Computed values

clean TiN(100), H2 adsorbed on a full inhibitor layer of acetic acid (bound by AcOH → C2H3O2* + ½ H2; 5.6 per nm²), simulation cell cross-section 1.78 nm² by RPBE//r2SCAN+rVV10 (remark: r2SCAN+rVV10 missed its lab check on layers' densities and losses) => E_ads of the molecule (negative = bound) 0.10 eV
amorphous SiO2 film surface with an areal OH density of 4.1/nm², MoCl5 adsorbed on a full inhibitor layer of (dimethylamino)dimethyl(3,3,3-trifluoropropyl)silane (bound by SiMe2(C2H4CF3)(NMe2) + H* → SiC5H10F3* + C2H7N; 2.1 per nm²), simulation cell cross-section 1.45 nm² by r2SCAN+rVV10 (remark: not checked against measurements; one patch of a glass that a learned potential made; the slab has a lower form) => E_ads of the molecule (negative = bound) -0.63 eV